DFT results

According to PBEsol+SOC, Nb2WVO8 [Cmmm] (remark: not the ground state) has a net magnetic moment μ of 0.19 μ_B/atom.
According to LDA, MgZrBi [P4/nmm] (remark: doubtful: it includes the strain energy of another functional's geometry) has a ΔE_f of -0.43 eV atom⁻¹.
According to HSE, 3R-copper indium oxide has a computed VBM–CBM gap of 1.70 eV.
At the r²SCAN level, SnC14Si [R3m] shows a crystal density of 4.405 g/cc, a nearest-neighbor distance averaged over all atoms of 1.601 Å, a unit-cell parameter a of 2.645 Å, a c of 58.79 Å and a mean C-site bond distance (CN = 4) of 1.666 Å.
At the LAK level, Sc2RuPt [Fm-3m] shows a mean density of states in a window of roughly ±0.2 eV centred on E_F of 0.241 states/eV per atom and an avg. Fermi velocity v_F of 5.281 10⁵ m/s.
According to PET-OMAD-S (machine-learned potential), PbSn2Se2Te [P3m1] has a cell volume per atom of 28.5 A^3/atom.
According to vdW-DF-cx, NaCu7O4 [C2/m] has a CBM effective mass of 1.46 m_0.
According to GGA-PBEsol, In3AlAs4 [Pm] (P1 order with 42% unlike pairs) has a ΔE_f of -0.24 eV atom⁻¹.
At the r2SCAN+rVV10 level, Ta2MoS4Se2 [P-6m2] ((0001)-plane biaxial strain: +3%, cell clamped out of plane) shows a computed VBM–CBM gap of 0.00 eV.
According to PET-OMat-S (machine-learned potential), TaRh2 [Cmcm] has an energy per atom referenced to the Pnma structure of 39.37 meV/atom.
At the MS-PBEl level, Ca2Ag2CuNi7 [Pm] (remark: doubtful: it includes the strain energy of another functional's geometry) shows a ΔE_f of 0.01 eV atom⁻¹.
At the MS-B86bl level, Zr3NO [R-3] (sheared by +1.12% between the [1-100] and [0001] axes) shows a mean density of states in a window of roughly ±0.2 eV centred on E_F of 0.474 states/eV per atom.